| compound | space group | theory | remark | total magnetic moment per atom [μ_B/atom] | expt. |
|---|---|---|---|---|---|
| YbAgGe | P-62m | vdW-DF2 | - | 0.00 | - |
| rhombohedral TiF3 | R-3c | revPBE | - | 0.25 | - |
| Gd4GaSbS9 | Aea2 | HSEsol | in its own antiferromagnetic order | 0.00 | - |
| Tb3Fe5O12 garnet | - | r2SCANh | 4f moments left out | 0.25 | saturation moment per atom 0.91 μB (garnet, saturation moment at 0 K) |